Compound  Case  Functional  Remark  Result
H2 adsorbed on Ru(0001) precovered with 1.9 Me-amd per nm²  1.59 nm² cell, Me-amd: N,N'-dimethylacetamidinate  RPBE//rev-vdW-DF2  the same calculation in rev-vdW-DF2 missed its lab check on clean surfaces  adsorption energy (negative if bound) -0.13 eV
atomic N adsorbed on hydroxylated α-Al2O3(0001), with 5.1 terminal OH and 5.1 bridging OH per nm²  adsorbate surface density 0.73 × 10¹⁸ m⁻²  ωB97M-V//r2SCAN+rVV10  not checked against measurements; at best metastable, as a reacted form is lower in r2SCAN+rVV10  adsorption energy (negative if bound) -0.08 eV; adsorption energy (against half a free N2 molecule) 4.93 eV